First-principles data

| compound | space group | system | method | longest Sr–neighbour distance in the first coordination sphere [Å] | strain component in the direction normal to (001) [%] |
|---|---|---|---|---|---|
| monoclinic Sr2NbN3 | C2/c | +2% biaxial strain parallel to (001) | HSE06 | 2.826 | -1.181 |